According to r²SCAN, orthorhombic CaGe (Cmcm) has an avg. Im ε_inter for λ from 800 to 2500 nm of 7.1.
According to r²SCAN+rVV10, tetragonal SrGe2As2 (P4_2mc) has an electron effective mass for density of states calculations of 1.4 m_0, an effective density of states for electrons at T = 300 K of 4e+19 cm^-3, an E_CB2 − E_CB1 of 0.09 eV, a hole effective mass m_h* of 0.28 m_0, a valence band DOS mass of 0.27 m_0 and a 300 K effective density of valence-band states N_V of 3.5e+18 cm^-3.
According to r²SCAN, monoclinic Pr4N2Se3 (C2/c) has an electron effective mass for density of states calculations of 1.6 m_0, an effective density of states for electrons at T = 300 K of 5.2e+19 cm^-3, an E_CB2 − E_CB1 of 0.62 eV, a hole effective mass m_h* of 1.2 m_0, a valence band DOS mass of 2.7 m_0 and a 300 K effective density of valence-band states N_V of 1.1e+20 cm^-3.
At the r²SCAN+rVV10 level, rhombohedral K2HgBrCl3 (R-3m) shows a magnitude of the Cl quadrupole coupling constant of 28.0 MHz and a highest-frequency Cl NQR line of 14.0 MHz.